Calculated properties

Co3Pd2Ge3 in P3m1 (on the lattice of Co3Pd2Ni3) was studied in AM05, where its calculated energy band gap equals 0.0 eV.
C<sub>4</sub>H<sub>7</sub>BrClNS<sub>2</sub> in Cc (under an applied pressure of 0.5 GPa) was studied in B3LYP, where its calculated energy band gap equals 3.9 eV.
Br<sub>6</sub>NiSr in R-3 was studied in HSE06, where its calculated energy band gap equals 1.3 eV.
Within WC, Hf2GeSiO8 in P-4m2 is found to have a calculated energy band gap of 2.6 eV.
Br<sub>6</sub>CrCs<sub>2</sub>Li in P-3m1 (↑↑ spin arrangement) was studied in HSE06, where its calculated energy band gap equals 3.1 eV.
Within evGW0@r2SCAN, InO<sub>7</sub>Pb<sub>2</sub>Y in Imma is found to have a calculated energy band gap of 1.2 eV.
4Hb-S<sub>2</sub>Ta in P6<sub>3</sub>/mmc (+1.5% isotropic strain within the (0001) plane) was studied in HSE06+D3(BJ), where its calculated energy band gap equals 0.0 eV.
L10-ordered GaMn (+1% uniaxial strain parallel to [110]) was studied in r²SCAN (remark: not the ground state), where its calculated energy band gap equals 0.0 eV.
Within HSE06, Fe<sub>2</sub>NiPd in P4/nmm is found to have a calculated energy band gap of 0.0 eV.
Co<sub>4</sub>CuSe<sub>8</sub> in F-43m (+2.4% uniaxial strain parallel to [001]) was studied in WC, where its calculated energy band gap equals 0.0 eV.
VC in P-6m2 was studied in WC, where its calculated energy band gap equals 0.0 eV. Measurements on VC (NaCl type, Fm-3m) find a band gap of 0 eV (a metal, no gap).
SrZrTi2O7 in C2 (on the lattice of CaZrTi2O7) was studied in HSE06, where its calculated energy band gap equals 5.5 eV.
C10H12Cl2AgN4O2 in P-1 was studied in rVV10 (remark: doubtful: a missing or small moment may come from starting with too little spin, or none), where its calculated energy band gap equals 0.0 eV.
Within rMS-RPBEl, ordered Si<sub>0.5</sub>Ge<sub>0.5</sub> in Pmma is found to have a calculated energy band gap of 0.5 eV. Measurements on Si0.5Ge0.5 (alloy, amorphous) find an optical gap of 1.43 eV (film, hydrogenated a-Si,Ge:H, about 50 at.% Ge, magnetron sputtered, Tauc plot).
Within LDA, S<sub>2</sub>Se in P-3m1 is found to have a calculated energy band gap of 0.5 eV.
C<sub>2</sub>TiZr<sub>2</sub> in Immm was studied in r2SCAN+rVV10, where its calculated energy band gap equals 0.0 eV.
C<sub>4</sub>H<sub>4</sub>O<sub>2</sub> in P2<sub>1</sub> (+1% isotropic strain within the (001) plane) was studied in r2SCAN+rVV10, where its calculated energy band gap equals 3.9 eV.
Within r2SCANh, IrO<sub>12</sub>Y<sub>6</sub> in R-3 (+4.5% uniaxial strain parallel to [0001]) is found to have a calculated energy band gap of 1.9 eV.
CuPd<sub>2</sub>Sn in Fm-3m was studied in r2SCAN+rVV10, where its calculated energy band gap equals 0.0 eV.
Within HSE06, La<sub>2</sub>N<sub>2</sub>Se<sub>2</sub>Ti in I4/mmm is found to have a calculated energy band gap of 1.0 eV.
BaO<sub>3</sub>Ru in P2<sub>1</sub>/m was studied in HSE06, where its calculated energy band gap equals 1.5 eV.
Mn2SiGe in P21 (-1.6% biaxial strain in the (001) plane) was studied in HSE06, where its calculated energy band gap equals 0.0 eV.
Cl<sub>6</sub>CrRbV in P-31c (+1% isotropic strain within the (0001) plane) was studied in WC, where its calculated energy band gap equals 0.5 eV.
Within LDA, Br<sub>2</sub>I<sub>2</sub>SW in P1 is found to have a calculated energy band gap of 0.7 eV.